Simulation summary

zinc-blende ZnS(110) with 1 ML of H2S (one per surface Zn), one-third dissociated into SH and H, loss peak (mostly the S-H stretch of hydrogen-bonded SH2 bonded to Zn) in the infrared difference spectrum (after less before, reacting groups only, field normal to the surface, 20 cm-1 line width) of the step S-H* + SiMe3(NMe2) → S-SiMe3* + HNMe2, 1.2 nm² supercell by r2SCAN+rVV10 (remark: the product may have lower forms) => vibrational frequency in the harmonic approximation 2242 cm-1
N-substituted Si3Ge (P-4m2, 0.694% of Si atoms replaced, dopant density 2.5×10²⁰ cm⁻³), ordered alloy, neutral dopants in periodic images, 4 Si neighbours, cell of undoped host at r2SCAN, C_s, no SOC by LAK on r2SCAN geometries (remark: not checked against measurements) => calculated undoped host band gap 0.929 eV
aqueous conversion of [Ba(NH3)(OH)(H2O)6]⁺ (distorted dodecahedral, singlet) to [Ba(NH3)(OH)(H2O)5]⁺ (capped octahedral, singlet), balanced with H2O(l) by PBE0-D3(BJ)/SMD//B3LYP-D4 with no outer waters (remark: not checked against measurements) => ΔG⦵ at 25 °C 15.4 kJ mol⁻¹
amorphous In-Zn oxide (In:Zn = 1:5), Zn atom (bonded to 4 O; 2.76 Å from the defect) at an O vacancy with one H 3.5 Å away (charge -1; as H on metal; the missing O was bonded to 1 In and 3 Zn; the metals nearest to the vacant site are In at 1.6 Å, Zn at 1.9 Å, Zn at 2.6 Å, Zn at 2.6 Å and Zn at 3.0 Å) by LAK on r2SCAN geometries (remark: such values missed their lab check; a learned potential made the glass; metals trap two of the electrons, and in HSE06 such forms are almost never as stable as charge +1; includes a lasting rearrangement of the glass) => QCC C_Q for Zn-67 33.7 MHz
gaseous HfCl3(hmds)⁺, doublet, cation of: (bis(trimethylsilyl)amido)trichlorohafnium by ωB97X-D3(BJ) => zero-point energy E_ZP 6.361 eV
wurtzite AlN (P63mc), B_Al–v_N center, charge -1, C1 symmetry, atom: the defect's B, with 2 N and 2 Al as neighbours by DFT (r2SCAN) => highest local vibrational mode (LVM) frequency with only this atom allowed to move 705 cm-1, second-highest vibrational wavenumber from the single-atom partial Hessian (all other atoms frozen) 693 cm-1, Einstein wavenumber along the softest principal axis (all other atoms fixed) 518 cm-1
gaseous Zr(SiH3)(NMe2)3⁻, doublet, anion of: tris(dimethylamido)(silyl)zirconium by ωB97X-D3(BJ) => Hirshfeld spin population per dimethylamido ligand (lowest value) 0.03, highest sum of Hirshfeld atomic spin populations over one dimethylamido ligand 0.08
a-In-Zn-O (cation ratio In:Zn = 1:3), In atom (bonded to 6 O; 3.89 Å from the defect) at an O vacancy holding one H (charge -1; as H on metal; the missing O was bonded to 1 In and 3 Zn; nearest metals Zn at 1.3 Å, In at 2.0 Å, Zn at 2.1 Å, Zn at 2.3 Å and Zn at 3.1 Å) by HSE06 on r2SCAN geometries (remark: such values missed their lab check, which had only other elements; a learned potential made the glass; it may ionize in a larger cell; metals trap two of the electrons, and in HSE06 such forms are almost never as stable as charge +1) => C_Q(¹¹⁵In) -221 MHz
C1 N1 Ti2 (I41/amd), Cl at a vacancy trap on the C sublattice by DFT (r2SCAN) (remark: not checked against measurements; the lowest interstitial has a host atom off its site, which may take a high barrier to reach; in the undisturbed crystal it would dissolve less, bind to vacancies much more strongly and perhaps move faster; the small cell strains the interstitial, raising its energy; the lone vacancy reconstructs, with one N atom moved from its own site to a site of C) => common logarithm of the vacancy content per matrix atom that puts half of the Cl in Cl–vacancy complexes at 100 °C -82.3, common logarithm of the vacancy content per matrix atom that puts half of the Cl in Cl–vacancy complexes at 400 °C -45.4, common logarithm of the vacancy content per matrix atom that puts half of the Cl in Cl–vacancy complexes at 800 °C -28.3
amorphous In-Ga oxide (In:Ga = 2:1), O atom (bonded to 3 In; 3.08 Å from the defect) at interstitial H (charge -1; as H on metal; nearest metals Ga at 1.7 Å, In at 1.9 Å, Ga at 3.0 Å, In at 3.2 Å and In at 3.4 Å) by LAK on r2SCAN geometries (remark: such values missed their lab check; a learned potential made the glass; the structure isn't a minimum in HSE06; usually not the lowest form at this charge) => NQCC C_Q for ¹⁷O 5.00 MHz
C (Fd-3m), Al_C–Be_C center, charge 0, spin 1/2, about Cs symmetry, nucleus: C with 4 C at 1.53 to 1.54 Å, 2.41 Å from the atom with the most spin, mean of 2 alike by PBEsol on HSE06 geometries => carbon-13 contact hyperfine coupling 13.4 MHz, axial component b of the carbon-13 hyperfine tensor (A∥ = a + 2b) 4.27 MHz, Voronoi spin population of the atom 0.030 electrons
SiH3CH3* → CH3* + SiH3* on the (100) face of CoSi, Co/Si-terminated, with 4.3 PF3 nm⁻² preadsorbed, 1.17 nm² surface supercell by r2SCAN+rVV10//rev-vdW-DF2 (remark: the same calculation in rev-vdW-DF2 missed its lab check on clean surfaces' barriers; the slab's lower magnetic state isn't used; the clean surface's value is doubtful) => transition-state energy relative to that on the clean surface, both referenced to the gas phase 0.47 eV
wurtzite GaN, As_N–F_i center, charge 0, spin 1/2, about Cs symmetry, nucleus: Ga with 4 N at 1.93 to 1.95 Å, 4.5 Å from the atom with the most spin, mean of 2 alike by r2SCAN on HSE06 geometries (remark: this charge is never the stable one; rough, as it's sensitive to the k-mesh; the isotropic part lacks core polarization; in a test radical the isotropic part was over 25% off the all-electron value) => A_iso(⁶⁹Ga) -10.1 MHz, ⁶⁹Ga anisotropic hyperfine parameter b (A∥ = a + 2b) 2.13 MHz
non-crystalline In–Ga–Zn oxide with [In]:[Ga]:[Zn] = 4:1:1, Zn atom (neighbours O at 1.91, 2.02, 2.09, 2.10 and 2.37 Å; nearest metal In at 2.99 Å), undefected host, quenched structure no. 5 by HSE06 ΔSCF on r2SCAN geometries (remark: not checked against measurements; a learned potential made the glass) => ΔBE(Zn 2p) relative to the Zn mean in the defect-free film -0.20 eV
ruthenium silicide Ru2Si (Pnma), freestanding 0.2-nm-thick (010)-oriented thin film, 1 atom thick, at 300 K, current in the [100] direction by DFT (r2SCAN) (remark: not checked against measurements; magnetic here, unlike the bulk, perhaps spuriously) => conductance per unit width in the ballistic limit (Fermi energy shifted by -0.2 eV) 3.07 G₀/nm, conductance per unit width in the ballistic limit (Fermi energy shifted by -0.1 eV) 2.52 G₀/nm, conductance per unit width in the ballistic limit (Fermi energy shifted by +0.1 eV) 3.24 G₀/nm, conductance per unit width in the ballistic limit (Fermi energy shifted by +0.2 eV) 3.34 G₀/nm
clean anatase TiO2(101) surface, ordered monolayer of the carboxylic acid C13H23F3O2 (R-COOH → RCOO* + H*, R = 12,12,12-trifluorododecyl, H* on a surface anion), 3-molecule cell, 3.88 molecules/nm² by rev-vdW-DF2 (remark: not checked against measurements; protons moved, so the layer isn't quite the equation's product) => energy change per molecule on reaction of the gas with the uncoated surface (negative if energy is released) -2.21 eV, grafting energy per unit area from the vapour onto the ungrafted surface (negative = favourable) -8.6 eV/nm²